C8H16Au2N8Pt (P-1); r2SCAN+rVV10; enthalpy of formation -0.06 eV/atom
Cl9K3Mn2Na (P-3m1); r2SCAN+U+rVV10; EFG Vzz (Na) -0.19 ×10²¹ V/m²; ηQ(Na) 0.00; modulus of the sodium nuclear quadrupole coupling e²Qq/h 0.486 MHz; frequency of the uppermost Na NQR line 0.243 MHz; EFG Vzz (Mn) 0.54 ×10²¹ V/m²; ηQ(Mn) 0.00
PaRb2S3 (C2/m); r2SCAN+rVV10; electron effective mass 7.40 m₀
CuGaO4Rh (P4_122); HSE; computed Eg (direct) 1.66 eV